N2H4* dissociation to 2 NH2* on the Mo(321) surface covered with 9.0 CO per nm², surface cell area 1.11 nm² by rev-vdW-DF2 (remark: the layer has a lower arrangement that the search missed; counts from the reactant's rearranged layer; the search may have missed a lower arrangement of the layer) => N-N distance in the transition state (breaking bond) 1.85 Å, magnitude of the transition state's imaginary frequency (rigid slab) 507 cm-1, net Bader charge on the adsorbate in the transition state -0.05 e, zero-point correction to the forward barrier -0.12 eV